Calculated properties

1. N on O's site in amorphous In-Ga-Zn oxide (In:Ga:Zn = 1:4:1), at an O site originally bonded to Ga at 1.81 Å, Ga at 1.91 Å, In at 2.12 Å, Fermi level at the conduction band minimum, against ½N2 and ½O2: DD-PBE0 (remark: a learned potential made the glass; not checked against measurements, and a related check on crystals missed; one site in one model) energy of formation for charge state +1 6.10 eV, energy of formation for charge state -1 3.00 eV
2. gas-phase dissociative electron attachment e⁻ + InMeF2 → InF2 + CH3⁻: CCSD(T)//ωB97X-D3(BJ) (remark: not checked against measurements) minimum energy thermochemically required for the reaction at 0 K 2.70 eV
3. bare W(110), reaction [C7H5O]* + HfCp(NMe2)3 → NMe2* + [C7H5O]Hf(C5H5)(NMe2)2* (HfCp(NMe2)3 = (cyclopentadienyl)tris(dimethylamido)hafnium) at a full inhibitor layer of benzaldehyde (bound by benzaldehyde → C7H5O* + ½ H2; 2.0 per nm²), 1.48 nm² cell, gas at 10 Pa: transition-state theory on r2SCAN+rVV10 (remark: not checked against measurements; with estimated vibrations) log10 of the pre-exponential factor for the reaction from the adsorbed state in s⁻¹ at 250 °C 8.2, log10(k/s⁻¹) from the adsorbed state at 250 °C -6.9
4. gas-phase ion-pair formation e⁻ + IrMe2 → IrMe⁺ + CH3⁻ + e⁻: CCSD(T)//ωB97X-D3(BJ) (remark: not checked against measurements) minimum energy thermochemically required for the reaction at 0 K 10.88 eV
5. La2O3 (0001) (hexagonal, hydroxylated, 10.0 OH/nm²), reaction O-H* + O-Hf(C5H5)(NMe2)2* → (O)2Hf(C5H5)(NMe2)* + HNMe2 (later ligand exchange; following O-H* + HfCp(NMe2)3 → O-Hf(C5H5)(NMe2)2* + HNMe2; the grafted Hf is bonded to one O and one OH of the surface), 1.20 nm² cell: transition-state theory on RPBE//r2SCAN+rVV10 (remark: r2SCAN+rVV10 missed its lab check on barriers; the products lie above the transition state) decadic logarithm of the kinetic constant for passing over the barrier, k in s⁻¹, at 100 °C 10.1, decadic logarithm of the kinetic constant for passing over the barrier, k in s⁻¹, at 200 °C 10.7, decadic logarithm of the kinetic constant for passing over the barrier, k in s⁻¹, at 300 °C 11.1, decadic logarithm of the kinetic constant for passing over the barrier, k in s⁻¹, at 400 °C 11.3
6. aqueous-phase [ZrF(OH)(H2O)6]2+, dodecahedral, singlet: ωB97M-V/SMD//B3LYP-D4 with no outer waters WBI(Zr–F) 0.70, WBI of the Zr–O(hydroxide) bond 0.91, lowest Wiberg index between zirconium and an aqua ligand 0.28, max. WBI(Zr–OH2) 0.34
7. amorphous In-Zn-O with In:Zn = 1:5, O atom (neighbours Zn at 1.96 Å (which has 4 O), Zn at 1.97 Å (4 O), Zn at 2.08 Å (4 O), Zn at 2.18 Å (3 O); 2.72 Å from the defect) at an O vacancy (charge 0; the missing O was bonded to 4 Zn; nearest metals Zn at 1.4 Å, Zn at 1.7 Å, Zn at 2.1 Å, Zn at 2.5 Å and Zn at 3.6 Å): r2SCAN (remark: not checked against measurements; a learned potential made the glass; with the core hole its sign may differ) initial-state O 1s core-level binding energy shift relative to the O average in the defect-free film 0.22 eV, initial-state contribution to the O 1s binding energy shift, referenced to the same atom with no defect present 0.96 eV
8. Mo1 Si2, (210) slab, C11b structure, unreconstructed, vicinal to (110): PBEsol (remark: not checked against measurements) workfunction 4.6 eV